DFT results

r²SCAN+rVV10, under hydrostatic pressure run on rhombohedral K₃Au₃Bi₂ (R3̄m, rhombohedral) finished: bulk modulus from hydrostatic compression = 24 GPa
r²SCAN+rVV10, under hydrostatic pressure run on rhombohedral Cs₃Sb₂Cl₉ (R3m, rhombohedral) finished: bulk modulus from hydrostatic compression = 17 GPa
r²SCAN, under hydrostatic pressure run on SrMgSi (Pnma) finished: bulk modulus from hydrostatic compression = 44 GPa
r²SCAN, under hydrostatic pressure run on rhombohedral SrHfO₃ (R3̄, rhombohedral) finished: bulk modulus from hydrostatic compression = 123 GPa
r²SCAN, under hydrostatic pressure run on TaMnSi (P-62m) finished: bulk modulus from hydrostatic compression = 170 GPa
r²SCAN, under hydrostatic pressure run on C38-type MnAlGe finished: bulk modulus from hydrostatic compression = 109 GPa